A Cl-on-O substitution (Cl(O)) (site 2 of 6) in monoclinic Ca4LaB3O10 (Cm, No. 8) (on 1 of 20 sublattice sites) was studied in r²SCAN+D3(BJ)-ATM, where its net spin magnetization integrated over the cell equals 1 μB and its largest local magnetic moment (spin contribution) equals 0.118 μB. Within HSEsol, the (110) surface of TiTaCo2 (P4/mmm) (8.0 Å film) is found to have a computed band gap of 0.00 eV. Within rVV10, a Se-on-Br substitution (Se(Br)) in orthorhombic Tl2O2ClBr (Pmm2, No. 25) (on 1 of 4 sublattice sites) is found to have a substitutional energy of 1.94 eV. The (001) surface of Sr2IrN2 (I4/mmm) (6.2 Å film) was studied in HSE, where its work function φ equals 1.30 eV. monoclinic In5N2AsSb2 (Cm, No. 8) was studied in PET-MAD-S 1.6 (machine-learned potential), where its shear modulus (VRH average) equals 27.57 GPa, its polycrystalline Young's modulus (Hill) equals 72.69 GPa, its ν_VRH equals 0.318, its speed of sound (longitudinal, polycrystalline) equals 4.061 km/s, its transverse sound velocity v_t of the polycrystalline aggregate equals 2.096 km/s and its θ_D^el equals 241.0 K. A neutral Sr monovacancy (V(Sr)) in monoclinic SrSe2 (C2/c, No. 15) (24-atom supercell, Se-rich conditions) was studied in PET-OMAD-S+D3(BJ) (machine-learned potential), where its E_form equals 1.63 eV. Within r²SCAN, a neutral La monovacancy (V(La)) (site 2 of 5) in tetragonal La14YAl (P4/mmm, No. 123) (calculated in a cell of 32 atoms) is found to have an average outward displacement of the defect's nearest neighbors of -0.035 Å and a largest host-atom relaxation distance of 0.144 Å. Within r²SCAN, the tetragonal plutonium ditelluride(101) surface (P4/nmm, No. 129) (thickness t = 7.8 Å) is found to have a net magnetic moment μ of 1.67 Bohr magnetons per atom. Within GGA-PBEsol, a N-on-O substitution (N(O)) (site 1 of 2) in monoclinic NaCoNi2O6 (C2/m, No. 12) (on 1 of 30 sublattice sites) is found to have a net spin magnetization integrated over the cell of 1 μB and a largest local magnetic moment (spin contribution) of 0.374 μB. Within BEEF-vdW, trigonal Ge2Si5C (P3m1, No. 156) is found to have a D(E) averaged from about 0.4 eV below to about 0.4 eV above E_F of 0.071 states/eV per atom. Within r²SCAN, a neutral Si monovacancy (V(Si)) in orthorhombic SiSn (Fmmm, No. 69) (calculated in a cell of 32 atoms) is found to have a D(E) averaged from about 0.4 eV below to about 0.4 eV above E_F of 0.182 states/eV per atom. A Na-on-Ca substitution (Na(Ca)) in monoclinic SrCa2Zn9 (C2/m, No. 12) (on 1 of 6 sublattice sites) was studied in GGA-PBEsol, where its D(E) averaged from about 0.4 eV below to about 0.4 eV above E_F equals 0.408 states/eV per atom. Within HSE, a F-on-O substitution (F(O)) (next to 1 Hf and 2 Ti) in orthorhombic HfTi2GeO8 (Immm, No. 71) (on 1 of 32 sublattice sites) is found to have a substitutional energy of -0.42 eV. A N-on-O substitution (N(O)) in tetragonal NaLiSeO4 (I-4, No. 82) (6.25% N substitution) was studied in PBEsol+SOC, where its net spin magnetization integrated over the cell equals 1 μB, its largest local magnetic moment (spin contribution) equals 0.550 μB and its maximum absolute m_orb over all atomic sites equals 0.002 μB. the monoclinic RhBi2(001) surface (thickness t = 12.3 Å) was studied in mBEEF, where its D(E) averaged from about 0.2 eV below to about 0.2 eV above E_F equals 0.496 states/eV per atom. A neutral Zr monovacancy (V(Zr)) in tetragonal ScZr2Zn3 (P4/mmm, No. 123) (relative to the pure elements, supercell of 24 atoms) was studied in r²SCAN, where its E_form equals 2.24 eV. tetragonal Ti2NiZn5 (I4/mmm, No. 139) was studied in DFT-LDA (remark: doubtful: it includes the strain energy of another functional's geometry), where its E_form equals -0.22 eV per atom. Within GGA-PBEsol, orthorhombic Ti2Ta2Pt4Al5Cu3 (Fmm2, No. 42) (remark: doubtful: the cell and its end members may not have kept one structure) is found to have a ΔH_mix relative to TiTaPt2Al4 (Pmm2) and TiTaPt2Cu4 (Pmm2) of -13.91 meV per atom. A sheet of monoclinic W2MoS6 (Cm, No. 8) (2 monolayers) was studied in HSE06@PBE, where its computed lowest direct bandgap equals 1.785 eV. Within rSCAN, tetragonal calcium molybdate (P4/nbm, No. 125) is found to have a conduction-band effective mass of 1.53 mₑ. Within r²SCAN+rVV10, a sheet of monoclinic SnGeSe2 (P21/m, No. 11) (1-layer) is found to have an avg. NN distance r_NN of 2.595 Å, a thickness d from the bottommost to the topmost atom of 2.987 Å, an a-axis length of 3.988 Å and a b-axis lattice constant of 9.009 Å. Within HSEsol, the tetragonal Ta4Ru3Al(110) surface (P4/mmm, No. 123) (thickness t = 8.5 Å) (remark: doubtful) is found to have a D(E) averaged from about 0.2 eV below to about 0.2 eV above E_F of 0.360 states/eV per atom. Within r²SCAN, tetragonal HfCo4Ga3 (P4/mmm, No. 123) is found to have a D(E) averaged from about 0.4 eV below to about 0.4 eV above E_F of 0.619 states/eV per atom. trigonal SnPtSe4 (P-3m1, No. 164) was studied in r²SCAN+D3(BJ)+SOC, where its computed HOMO-LUMO energy gap ΔE_HL equals 0.000 eV. An Al-on-Sn substitution (Al(Sn)) (next to 11 Ag and 1 Sn) in monoclinic Ag8Sn3 (C2/m, No. 12) (on 1 of 9 sublattice sites) was studied in r²SCAN+SOC, where its D(E) averaged from about 0.4 eV below to about 0.4 eV above E_F equals 0.288 states/eV per atom. Within HSE, an Al-on-Zn substitution (Al(Zn)) in rhombohedral Cu4Zn3 (R-3, No. 148) (16.7% Al substitution) is found to have a D(E) averaged from about 0.4 eV below to about 0.4 eV above E_F of 0.208 states/eV per atom. Within r²SCAN, the rhombohedral Pt2PdGe4(11-20) surface (R-3m, No. 166) (thickness t = 9.9 Å) is found to have a D(E) averaged from about 0.2 eV below to about 0.2 eV above E_F of 0.394 states/eV per atom. the monoclinic Ca2Hf3O8(110) surface (C2/m, No. 12) (thickness t = 16.4 Å) was studied in GGA-PBEsol, where its surface energy equals 1.18 J/m². Within GGA-PBEsol, orthorhombic La3PdGe3 (Imm2, No. 44) (remark: without LO-TO splitting) is found to have a maximum zone-center phonon frequency (no LO-TO splitting) of 235 1/cm. Within HSE, tetragonal YMoO4 (I41/amd, No. 141) (remark: doubtful: it includes the strain energy of another functional's geometry) is found to have an E_form of -2.65 eV per atom. tetragonal Cu2GaAsSe4 (I-42m, No. 121) was studied in HSE, where its conduction-band effective mass equals 0.49 mₑ. Within HISS, a sheet of monoclinic niobium oxide dibromide (C2, No. 5) (1-layer) is found to have a computed band gap of 2.34 eV.